Relaxed structures from a DFT study of an O vacancy near the interface of amorphous Al2O3 on monolayer MoS2

They can include metastable forms and reference structures, such as a clean host or a free molecule. Learned potentials proposed many of the starting structures, and made any amorphous part.

A periodic cell (Al120H16Mo32O187S64, charge +2), relaxed in HSE06+D3(BJ):
419
Lattice="12.6898 10.9897 0 -12.6898 10.9897 0 0 0 19.6064" pbc="T T T"
S 3.705 7.143 1.545
S 0.525 7.158 1.549
S 5.291 9.896 1.55
S 0.501 1.668 1.62
S -4.237 4.406 1.555
S -1.057 4.408 1.552
S 2.105 4.405 1.567
S -5.823 7.149 1.57
S 6.87 7.146 1.552
S -2.658 7.161 1.561
S -10.566 9.889 1.582
S -7.401 9.891 1.568
S -4.237 9.895 1.569
S -1.087 9.897 1.582
S 2.121 9.895 1.576
S 8.457 9.894 1.556
S -8.986 12.643 1.558
S -5.819 12.642 1.562
S -2.648 12.643 1.572
S 6.871 12.65 1.552
S 10.043 12.645 1.562
S 0.504 12.663 1.625
S 3.703 12.654 1.558
S -7.404 15.386 1.55
S -4.235 15.389 1.556
S -1.055 15.393 1.562
S 2.104 15.393 1.589
S 5.281 15.394 1.562
S -2.657 18.147 1.558
S 0.529 18.14 1.555
S 3.705 18.131 1.566
S -1.089 20.884 1.579
Mo -2.646 3.499 3.093
Mo 0.518 3.508 3.121
Mo 3.7 3.487 3.095
Mo -4.235 6.231 3.099
Mo -1.06 6.242 3.084
Mo 2.115 6.242 3.088
Mo 5.284 6.226 3.088
Mo -8.979 8.968 3.106
Mo -5.817 8.981 3.11
Mo -2.656 8.984 3.116
Mo 0.513 8.979 3.099
Mo 3.715 8.969 3.087
Mo 6.872 8.979 3.092
Mo 10.03 8.982 3.112
Mo -10.574 11.738 3.101
Mo -7.406 11.728 3.101
Mo -4.239 11.726 3.104
Mo -1.07 11.721 3.121
Mo 2.122 11.738 3.1
Mo 5.287 11.728 3.088
Mo 8.45 11.727 3.091
Mo 11.616 11.722 3.115
Mo -5.822 14.476 3.098
Mo -2.647 14.487 3.102
Mo 0.519 14.496 3.136
Mo 3.701 14.477 3.109
Mo 6.87 14.477 3.098
Mo -4.24 17.22 3.091
Mo -1.064 17.229 3.086
Mo 2.113 17.23 3.106
Mo 5.284 17.216 3.11
Mo 0.507 19.966 3.098
S 0.522 1.662 4.646
S -4.231 4.399 4.638
S -1.07 4.434 4.625
S 2.12 4.42 4.637
S -5.816 7.145 4.645
S -2.643 7.145 4.633
S 0.527 7.147 4.629
S 3.705 7.144 4.629
S 6.862 7.147 4.628
S -10.586 9.887 4.602
S -7.404 9.9 4.645
S 2.122 9.884 4.602
S 5.289 9.895 4.628
S 8.444 9.9 4.642
S -8.987 12.647 4.629
S -5.824 12.648 4.641
S 3.714 12.636 4.627
S 6.869 12.642 4.632
S -2.652 12.655 4.634
S 10.031 12.656 4.623
S -7.407 15.39 4.633
S -4.238 15.394 4.637
S -1.075 15.427 4.633
S 5.29 15.384 4.645
S -2.654 18.133 4.633
S 0.515 18.139 4.637
S 3.701 18.134 4.649
S -1.069 20.881 4.649
S -4.238 9.9 4.653
S -1.062 9.889 4.652
S 0.531 12.645 4.652
S 2.121 15.407 4.654
H -10.645 10.551 6.622
H 2.419 10.634 6.597
H -4.195 6.898 6.787
H -3.968 17.624 6.859
H -3.83 12.404 6.968
H 9.054 12.571 6.96
O -1.176 3.38 7.289
H -9.408 13.207 7.345
O -1.181 14.335 7.29
O 2.324 2.541 7.381
H 3.439 13.214 7.365
O 2.45 13.525 7.379
O -10.361 10.819 7.506
O 2.437 10.783 7.555
O -0.961 6.43 7.734
O -4.024 6.828 7.733
O -2.066 9.063 7.762
O -0.276 11.56 7.821
O -3.311 12.402 7.772
O 9.532 12.446 7.778
O -7.898 12.968 7.82
O 4.899 13.01 7.756
O -4.229 17.868 7.751
O -2.124 20.037 7.806
O -0.271 0.499 7.858
O 0.743 8.77 7.858
O 0.857 19.705 7.893
O 1.156 5.232 8.032
Al -1.572 12.821 7.978
O -5.909 15.396 7.986
O 6.814 15.532 8.022
O 4.066 15.784 8.04
Al -1.407 1.888 8.074
O 3.998 4.767 8.053
O 1.149 16.288 8.058
Al -0.587 4.714 8.169
Al -2.341 7.445 8.243
O 2.797 7.49 8.233
O 5.305 9.885 8.23
Al 1.406 12.252 8.19
Al 1.38 1.244 8.277
Al 0.777 6.993 8.279
Al -0.629 9.809 8.274
Al -0.6 20.698 8.27
Al 2.371 4.032 8.382
Al 2.385 9.198 8.435
Al -7.334 14.529 8.409
Al 5.464 14.546 8.408
Al 2.478 15.034 8.359
Al -0.26 15.204 8.423
O 2.95 18.515 8.415
O 5.75 7.026 8.536
Al -9.986 9.369 8.529
O -8.045 9.853 8.469
Al 1.19 18.066 8.478
Al -5.386 6.036 8.645
O -6.874 7.128 8.6
Al 5.471 11.569 8.606
Al -5.503 16.905 8.624
Al 4.088 6.405 8.713
Al -7.425 11.568 8.738
Al -3.275 19.134 8.678
Al 4.22 17.359 8.803
O 7.061 12.105 9.131
O 0.665 13.818 9.122
O 0.564 2.65 9.249
Al 6.039 8.659 9.189
O -5.767 12.035 9.173
Al -7.029 8.704 9.402
Al -4.03 12.349 9.449
Al 8.821 12.386 9.44
O 7.841 8.809 9.532
O -10.269 12.039 9.703
O 2.189 12.015 9.74
O -1.91 12.871 9.738
O -1.89 1.875 9.814
O -1.005 4.651 9.898
O -2.451 7.109 9.941
O -1.039 15.616 9.917
O -2.549 18.134 9.912
O 0.325 7.211 9.997
O 0.277 18.161 9.972
O 2.773 3.78 10.075
O -0.489 9.904 10.065
O 9.533 10.893 10.132
O 2.854 14.742 10.054
O -0.53 20.818 10.055
O 2.372 9.517 10.186
O -3.273 10.933 10.219
O -7.314 14.387 10.219
O 5.449 14.352 10.204
O -5.699 9.314 10.3
O -10.447 9.592 10.26
O -5.04 17.032 10.343
O -4.956 6.132 10.352
O 4.894 11.584 10.36
O 3.878 6.206 10.485
O -7.746 11.511 10.53
O 3.898 17.084 10.531
Al 1.796 2.44 10.628
Al 1.797 13.492 10.619
Al -0.767 3.012 10.696
O -4.58 13.5 10.69
O 8.198 13.496 10.685
Al -1.135 17.234 10.717
Al -1.04 6.228 10.766
O 5.134 8.6 10.77
Al 3.233 11.119 10.837
Al -1.533 11.16 10.814
Al 11.243 11.174 10.806
Al 6.4 12.819 10.81
Al -0.89 13.944 10.808
O -7.944 8.518 10.886
Al 0.678 8.714 10.93
Al 8.406 9.871 10.919
Al -6.394 12.889 10.888
Al 0.658 19.72 10.925
Al -9.471 11.102 10.978
Al 4.104 4.46 11.089
Al 4.185 15.382 11.114
Al -4.365 10.009 11.198
O -0.039 1.106 11.387
Al -3.603 7.059 11.369
O -0.198 12.213 11.387
Al -3.696 18.004 11.367
Al 3.641 7.671 11.52
O 7.113 10.858 11.588
Al 3.544 18.48 11.638
O 0.681 3.247 11.826
Al -5.7 5.529 11.815
Al -6.969 9.9 11.775
O 0.663 14.276 11.776
Al -5.8 16.517 11.828
O -3.382 8.742 11.9
O 9.279 8.709 11.878
Al 5.642 9.935 11.873
O -1.974 3.37 12.091
O -2.332 6.082 12.111
O 1.928 7.899 12.072
O -5.55 11.1 12.053
O -10.018 12.596 12.118
O 2.665 12.628 12.081
Al -3.799 14.047 12.136
Al 8.985 14.041 12.114
O -2.059 14.363 12.11
O -2.405 17.04 12.061
O 1.853 18.787 12.073
O 0.013 5.648 12.257
O -0.48 8.364 12.346
O 3.925 10.275 12.32
O 5.466 15.867 12.317
O -0.072 16.63 12.256
O -0.529 19.34 12.333
O 5.356 4.95 12.368
O -8.697 10.281 12.416
O -2.004 10.74 12.532
O 10.714 10.737 12.509
O 3.01 4.282 12.583
O 6.109 13.094 12.613
O -6.746 13.224 12.647
O 3.007 15.298 12.602
O -4.858 4.228 12.717
O -4.931 15.238 12.721
O -4.812 6.708 12.776
O -4.889 17.716 12.761
Al 0.821 1.556 12.877
Al 0.776 12.557 12.858
Al 1.163 4.407 13.096
Al -1.604 4.828 13.107
Al 0.658 7.097 13.12
Al -1.97 9.042 13.12
Al 1.094 15.398 13.094
Al -1.659 15.831 13.105
Al 0.55 18.075 13.124
Al -2.024 20.037 13.077
O 4.179 7.162 13.18
O -6.383 8.948 13.191
O -3.812 12.717 13.247
O 8.914 12.672 13.198
O 6.271 9.036 13.253
O 4.124 18.054 13.301
O 1.432 10.991 13.642
Al -5.545 12.171 13.65
Al -9.38 13.646 13.625
Al 3.263 13.64 13.598
O -11.223 10.976 13.7
Al -2.3 11.982 13.715
Al 10.44 11.963 13.706
Al 6.201 14.744 13.694
Al 3.166 10.749 13.798
Al 7.251 12.261 13.755
Al -6.552 14.737 13.765
Al 3.64 5.551 13.871
Al -9.486 10.755 13.851
Al 3.499 16.517 13.983
O -0.59 1.504 14.094
O 1.581 2.809 14.134
Al -4.459 5.634 14.134
O 1.782 5.846 14.062
O -0.619 12.496 14.083
O 1.545 13.804 14.097
Al -4.499 16.643 14.124
O 1.679 16.819 14.088
Al -7.682 8.332 14.167
Al 5.012 8.307 14.213
O -0.361 4.316 14.328
O -2.933 4.696 14.322
O -0.415 15.284 14.313
O -2.971 15.714 14.315
O 4.392 3.838 14.526
O -3.116 8.537 14.515
O 9.54 8.585 14.49
O 4.448 14.77 14.456
O -0.394 7.093 14.649
O -8.851 12.196 14.614
O 3.794 12.195 14.59
O -0.494 18.07 14.656
Al -5.117 9.079 14.778
Al 7.606 9.1 14.78
O -0.905 9.687 14.835
O -5.659 10.829 14.823
O 7.093 10.869 14.797
O -6.044 16.183 14.814
O 6.656 16.175 14.814
O -8.955 9.419 14.895
O 3.731 9.444 14.861
O -5.755 13.527 14.85
O 6.992 13.598 14.868
O -0.906 20.687 14.867
Al 0.327 10.904 15.018
Al -12.342 10.899 15.051
O -2.816 11.361 15.228
O 9.883 11.387 15.226
Al 0.007 2.778 15.387
Al -0.041 13.764 15.392
O -6.572 8.178 15.501
O 6.149 8.221 15.526
O 3.917 5.992 15.623
Al 0.138 5.596 15.682
O -4.127 6.468 15.748
Al 0.108 16.572 15.687
O -4.142 17.483 15.731
Al -2.506 7.104 15.802
O 3.741 16.773 15.77
Al -2.502 18.072 15.795
Al -0.028 8.315 15.948
Al -2.558 9.75 16.037
Al 10.14 9.76 16.03
Al -0.056 19.303 15.959
Al -2.683 4.303 16.058
O 1.256 9.571 16.062
Al -2.729 15.284 16.051
O 1.242 20.545 16.104
O 0.618 1.227 16.235
O 0.599 12.212 16.21
O -1.817 13.76 16.234
Al 4.523 15.249 16.226
O -1.783 2.778 16.25
Al 4.177 12.357 16.348
Al 4.379 4.375 16.375
O -1.59 5.65 16.389
O -4.34 9.556 16.434
O 8.357 9.585 16.44
Al -8.493 12.331 16.359
O -1.616 16.609 16.404
O 0.754 4.069 16.506
Al -9.729 9.445 16.473
Al 2.971 9.49 16.453
O 0.754 15.039 16.472
Al -5.507 5.444 16.607
O 1.112 6.926 16.618
Al -5.622 13.68 16.611
Al 7.126 13.697 16.637
Al -5.553 16.422 16.598
O 1.058 17.918 16.599
Al -5.524 10.946 16.66
Al 7.178 10.959 16.665
Al -2.76 12.331 16.692
Al 9.961 12.342 16.697
O -9.272 13.849 16.744
O -4.254 4.073 16.814
O -1.654 8.311 16.755
O 5.829 12.243 16.84
O 3.444 13.926 16.758
O -4.3 15.056 16.794
O -1.687 19.293 16.756
Al 2.831 6.599 16.904
O -6.862 12.222 16.898
O -6.751 15.022 17.034
O 3.101 11.137 17.146
O 5.993 15.016 17.063
Al 2.736 17.527 17.071
Al -7.029 8.011 17.189
Al 5.688 8.038 17.207
O -9.575 11.096 17.163
O -4.446 12.371 17.151
O 8.262 12.376 17.16
O -8.963 8.063 17.281
O 3.751 8.127 17.273
Al 2.091 3.692 17.542
O -2.02 10.932 17.478
O 10.686 10.936 17.478
Al 1.458 11.723 17.64
Al 2.073 14.739 17.581
O -6.28 6.587 17.675
O 6.402 6.593 17.683
O -6.636 9.708 17.701
O 6.079 9.739 17.723
Al -11.202 11.714 17.655
O 3.071 5.106 17.787
H -1.253 10.78 18.055
H 11.459 10.789 18.051
O 2.744 16.196 18.154
H -7.145 10.146 18.387
H 5.586 10.161 18.43
O 1.636 13.284 18.53
O 1.65 2.297 18.558
O -12.227 10.739 18.622
O 0.459 10.711 18.593
H 0.764 10.107 19.266
H 0.754 21.072 19.25
H 1.099 2.301 19.358
H 1.126 13.289 19.357

A periodic cell (Al120H16Mo32O187S64, charge +1, net moment 1 μB), relaxed in HSE06+D3(BJ):
419
Lattice="12.6898 10.9897 0 -12.6898 10.9897 0 0 0 19.6064" pbc="T T T"
S 0.462 1.742 1.639
S -4.27 4.469 1.567
S -1.093 4.472 1.572
S 2.066 4.468 1.6
S -5.858 7.214 1.572
S -2.692 7.224 1.572
S 0.494 7.214 1.562
S 3.673 7.201 1.575
S 6.828 7.211 1.593
S -10.61 9.963 1.579
S -7.432 9.966 1.567
S -4.272 9.963 1.572
S -1.127 9.958 1.587
S 2.084 9.955 1.585
S 5.257 9.959 1.576
S 8.415 9.961 1.583
S -9.025 12.722 1.569
S -5.857 12.718 1.576
S -2.688 12.713 1.583
S 0.468 12.725 1.631
S 3.666 12.714 1.564
S 6.833 12.713 1.57
S 9.999 12.715 1.586
S -7.444 15.46 1.585
S -4.275 15.459 1.577
S -1.098 15.459 1.568
S 2.065 15.456 1.588
S 5.248 15.456 1.568
S -2.702 18.216 1.579
S 0.488 18.207 1.554
S 3.671 18.194 1.558
S -1.14 20.954 1.594
Mo -2.685 3.57 3.111
Mo 0.479 3.576 3.145
Mo 3.659 3.552 3.122
Mo -4.274 6.296 3.104
Mo -1.096 6.307 3.097
Mo 2.077 6.307 3.111
Mo 5.243 6.293 3.129
Mo -9.013 9.032 3.094
Mo -5.851 9.048 3.108
Mo 0.471 9.04 3.102
Mo 3.675 9.031 3.108
Mo 6.837 9.05 3.123
Mo -2.696 9.051 3.12
Mo 9.991 9.051 3.131
Mo -10.608 11.809 3.107
Mo -7.445 11.799 3.105
Mo -4.278 11.791 3.111
Mo -1.108 11.783 3.123
Mo 2.084 11.804 3.105
Mo 5.246 11.799 3.104
Mo 8.408 11.795 3.115
Mo 11.576 11.791 3.131
Mo -5.856 14.544 3.12
Mo 3.662 14.541 3.109
Mo 6.835 14.544 3.108
Mo -2.684 14.556 3.113
Mo 0.481 14.564 3.135
Mo -4.273 17.282 3.119
Mo -1.099 17.296 3.092
Mo 2.077 17.299 3.098
Mo 5.247 17.285 3.106
Mo 0.465 20.032 3.096
S -4.272 4.47 4.648
S -1.111 4.505 4.641
S -5.859 7.214 4.643
S -2.685 7.215 4.637
S 0.487 7.217 4.641
S -10.62 9.946 4.587
S 2.069 9.949 4.602
S -7.442 9.963 4.637
S 5.246 9.97 4.647
S -9.024 12.703 4.639
S -2.686 12.718 4.636
S 0.491 12.711 4.649
S 3.667 12.707 4.632
S 6.824 12.716 4.647
S 9.992 12.728 4.643
S -1.106 15.494 4.634
S 2.082 15.48 4.645
S 5.249 15.455 4.642
S -2.681 18.198 4.648
S 0.487 18.205 4.632
S 3.664 18.201 4.639
S 0.488 1.723 4.658
S 2.079 4.487 4.661
S 3.658 7.212 4.658
S 6.838 7.216 4.661
S -4.277 9.963 4.656
S -1.102 9.953 4.653
S 8.412 9.97 4.665
S -5.862 12.707 4.65
S -7.444 15.449 4.66
S -4.268 15.454 4.658
S -1.098 20.947 4.653
H -10.602 10.62 6.541
H 2.062 10.711 6.573
H -4.261 6.952 6.752
H 7.987 7.349 6.857
H -3.945 12.437 6.942
H 9.162 12.88 7.035
H -9.469 13.318 7.312
H 3.242 13.321 7.309
O -1.281 14.427 7.29
O 2.253 2.62 7.36
O -1.305 3.489 7.353
O -10.381 10.879 7.448
O 2.28 13.666 7.355
O 2.248 10.952 7.492
O -1.989 19.999 7.578
O -1.019 6.591 7.697
O -4.091 6.897 7.7
O -2.125 9.183 7.728
O -3.433 12.503 7.748
O -0.3 0.574 7.829
O 8.236 7.198 7.784
O -0.393 11.665 7.824
O -7.964 13.04 7.792
O 4.732 13.077 7.766
O 0.744 8.915 7.881
O 9.525 12.562 7.864
O 0.865 19.777 7.858
Al -1.692 12.907 7.956
O 6.742 15.577 8.024
O 4.01 15.871 8.005
O 1.068 16.362 8.041
O 3.837 4.791 8.118
Al -0.69 4.888 8.104
O 1.069 5.334 8.069
O -6.073 15.584 8.053
Al 1.366 1.284 8.205
Al -1.367 2.003 8.198
Al -2.419 7.573 8.207
Al 1.284 12.356 8.197
Al -0.566 20.789 8.185
Al 0.758 7.146 8.294
O 2.69 7.59 8.336
Al -0.672 9.902 8.254
Al 2.421 15.158 8.319
O -8.11 9.913 8.438
O 4.53 9.917 8.422
Al -7.454 14.605 8.418
Al 5.367 14.607 8.377
Al -0.336 15.27 8.416
O 2.907 18.572 8.383
Al -2.947 18.93 8.4
Al 2.196 4.048 8.456
Al -10.025 9.428 8.485
Al 2.476 9.397 8.474
Al 1.153 18.135 8.457
Al -5.448 6.095 8.614
O -6.927 7.197 8.578
O 5.526 7.154 8.618
Al 5.168 11.621 8.644
Al 6.996 6.111 8.678
Al -7.518 11.638 8.723
Al 3.89 6.414 8.781
Al 4.174 17.433 8.787
O 6.84 12.049 9.071
O 0.459 2.69 9.184
O -5.862 12.098 9.176
O 0.513 13.866 9.168
Al -7.097 8.773 9.379
Al 5.47 8.752 9.382
Al 8.567 12.34 9.365
Al -4.12 12.437 9.434
O -10.318 12.069 9.65
O 2.205 12.164 9.694
O -2.048 12.961 9.72
O -1.121 4.816 9.84
O -2.566 7.228 9.907
O -1.121 15.704 9.899
O -2.616 18.158 9.857
O 0.203 18.236 9.931
O -1.82 1.871 9.956
O 0.23 7.321 9.998
O 2.732 14.879 10.024
O -0.67 20.825 9.96
O 2.588 3.735 10.144
O -0.63 9.979 10.051
O 9.345 10.923 10.092
O 6.882 9.315 10.226
O -10.524 9.633 10.216
O 2.142 9.709 10.237
O -3.382 11.013 10.198
O -7.461 14.375 10.208
O 5.316 14.423 10.17
O -5.044 6.198 10.329
O -5.778 9.376 10.286
O 4.813 11.629 10.424
O -5.135 17.211 10.351
O 3.667 6.144 10.534
O -7.835 11.523 10.527
O 3.817 17.172 10.508
Al 1.588 2.345 10.629
O 8.038 13.503 10.609
Al 1.721 13.595 10.599
Al -0.941 3.266 10.67
Al -1.153 6.388 10.746
O -4.686 13.582 10.677
Al -1.166 17.292 10.729
Al -1.649 11.233 10.792
Al 11.248 11.229 10.79
Al 6.211 12.909 10.827
Al -0.97 14.003 10.77
O -8.028 8.593 10.858
O 4.618 8.578 10.908
Al 0.577 8.837 10.912
Al 3.108 11.202 10.904
Al -6.487 12.924 10.878
Al 0.576 19.809 10.889
Al -9.571 11.136 10.969
Al 3.959 4.426 11.106
Al 8.218 10.075 11.102
Al 4.08 15.473 11.101
Al -4.463 10.093 11.181
Al -3.721 7.152 11.339
O 0.187 0.843 11.367
O -0.307 12.279 11.364
Al -3.785 18.107 11.382
Al 3.412 7.53 11.643
Al 3.46 18.564 11.621
O 0.464 3.195 11.816
Al -5.81 5.61 11.79
O 9.186 8.808 11.838
Al 5.606 9.932 11.77
Al -7.068 9.972 11.754
O 0.566 14.343 11.767
Al -5.887 16.602 11.823
O -3.5 8.824 11.887
O -2.151 3.522 12.011
O 7.025 11.142 11.967
O -5.645 11.176 12.035
Al 8.832 14.087 12.039
O -2.473 17.142 12.034
O 1.763 18.866 12.047
O -2.43 6.216 12.095
O 1.762 7.932 12.12
O -10.088 12.639 12.127
O 2.551 12.713 12.063
Al -3.884 14.115 12.114
O -2.15 14.452 12.073
O -0.11 5.675 12.215
O -0.145 16.703 12.234
O 5.284 4.962 12.294
O -0.627 8.416 12.308
O 5.351 15.976 12.297
O -0.618 19.406 12.287
O -8.804 10.321 12.424
O 3.914 10.44 12.369
O -2.116 10.813 12.51
O 10.618 10.822 12.454
O 2.853 4.347 12.623
O -6.84 13.272 12.633
O 5.878 13.269 12.585
O 2.909 15.366 12.577
O -5.013 15.311 12.706
O 7.716 15.283 12.653
O -4.924 6.786 12.752
O 7.732 6.785 12.774
Al 0.683 12.626 12.83
Al 0.743 1.516 12.89
Al 0.987 4.403 13.072
Al -1.754 4.923 13.08
Al 0.462 7.142 13.104
Al -2.096 9.117 13.103
Al 1.012 15.459 13.082
Al -1.748 15.906 13.08
Al 0.476 18.149 13.105
Al -2.087 20.118 13.072
O -6.486 9.027 13.176
O 6.183 8.995 13.176
O -3.901 12.793 13.235
O 8.809 12.763 13.166
O 3.997 7.112 13.311
O 4.02 18.138 13.291
O 1.346 11.057 13.615
Al -5.635 12.236 13.639
Al 7.073 12.23 13.592
Al -9.504 13.681 13.609
Al 3.183 13.708 13.584
Al -2.394 12.044 13.704
Al 10.31 12.03 13.674
Al -6.644 14.796 13.703
Al 6.093 14.797 13.67
Al 3.089 10.826 13.809
O -11.286 11.011 13.77
Al -9.555 10.82 13.874
O -0.705 1.534 14.044
Al 3.374 5.567 13.999
Al 3.421 16.584 13.971
O 1.455 2.834 14.11
Al -4.573 5.719 14.112
O 1.55 5.858 14.105
O -0.713 12.559 14.056
O 1.454 13.872 14.082
Al -4.607 16.688 14.127
O 1.595 16.884 14.069
Al -7.781 8.412 14.158
Al 4.89 8.375 14.163
O -0.518 4.332 14.278
O -3.057 4.786 14.293
O -0.508 15.348 14.287
O -3.058 15.794 14.295
O 4.304 3.875 14.479
O -3.252 8.628 14.493
O 9.448 8.615 14.452
O 4.328 14.865 14.451
O -0.601 7.133 14.621
O -8.958 12.277 14.647
O 3.68 12.279 14.602
O -0.58 18.124 14.623
Al 7.469 9.13 14.743
Al -5.209 9.144 14.765
O -1.01 9.737 14.794
O -5.76 10.899 14.811
O 6.941 10.889 14.761
O -5.851 13.602 14.828
O 6.87 13.59 14.786
O -6.169 16.234 14.807
O 6.561 16.222 14.782
O -1.007 20.717 14.802
O -9.04 9.492 14.923
O 3.628 9.498 14.853
Al 0.234 10.948 14.985
Al -12.452 10.922 15.064
O -2.914 11.416 15.211
O 9.766 11.407 15.175
Al -0.118 2.814 15.358
Al -0.122 13.814 15.365
O -6.668 8.244 15.486
O 6.006 8.251 15.489
Al 0.042 5.634 15.635
O -4.229 6.539 15.726
Al 0.017 16.622 15.662
O -4.255 17.538 15.722
O 3.631 5.862 15.783
Al -2.583 7.13 15.762
O 3.648 16.856 15.761
Al -2.609 18.122 15.753
Al -0.154 8.367 15.923
Al -0.16 19.336 15.947
Al -2.793 4.343 16.019
O 1.141 9.618 16.02
Al -2.682 9.797 16.021
Al 10.01 9.793 15.995
Al -2.804 15.334 16.025
O 1.121 20.583 16.114
O 0.469 1.268 16.225
O -1.907 2.808 16.191
O 0.498 12.256 16.183
O -1.908 13.807 16.209
Al 4.397 15.316 16.231
Al 4.392 4.329 16.254
O 0.659 4.102 16.444
O -1.691 5.672 16.372
Al 2.85 9.52 16.436
O -4.456 9.626 16.432
O 8.232 9.614 16.393
Al -8.624 12.414 16.404
Al 4.062 12.411 16.351
O -1.71 16.67 16.374
Al -9.844 9.517 16.49
O 0.653 15.091 16.453
Al -5.612 5.484 16.577
O 0.955 7.001 16.572
Al 7.049 11 16.608
Al 9.836 12.375 16.645
Al -5.691 13.731 16.589
Al 7.009 13.726 16.55
Al -5.631 16.484 16.596
O 0.951 17.961 16.586
O -1.777 8.362 16.724
Al -5.642 11.003 16.651
Al -2.851 12.379 16.677
O -1.797 19.342 16.719
O 3.334 2.998 16.8
O -4.367 4.108 16.755
O 5.716 12.288 16.817
O 3.333 13.981 16.76
O -4.376 15.113 16.762
O -6.971 12.294 16.883
O -6.806 15.066 17.046
O 5.891 15.053 17.011
Al 2.621 6.614 17.071
O 2.986 11.175 17.128
O -4.542 12.424 17.132
O 8.144 12.41 17.099
Al 2.633 17.589 17.061
Al -7.138 8.061 17.171
Al 5.547 8.077 17.177
O -9.721 11.182 17.168
O -9.077 8.128 17.284
O 3.614 8.146 17.258
O 10.568 10.972 17.424
O -2.118 10.978 17.458
Al 1.948 3.816 17.591
O -6.4 6.625 17.638
Al 1.346 11.767 17.622
Al 1.96 14.787 17.579
O 6.285 6.644 17.654
O -6.758 9.761 17.687
O 5.944 9.778 17.674
Al -11.358 11.786 17.662
H -1.357 10.816 18.041
H 11.318 10.82 18.025
O 2.65 16.245 18.128
O 2.62 5.281 18.15
H 5.501 10.191 18.419
O 1.5 2.365 18.536
H -7.186 10.152 18.453
O 1.513 13.328 18.513
O 0.362 10.725 18.555
O -12.368 10.777 18.604
H 0.652 10.217 19.31
H 0.611 21.195 19.312
H 1.023 2.361 19.384
H 1.047 13.318 19.368
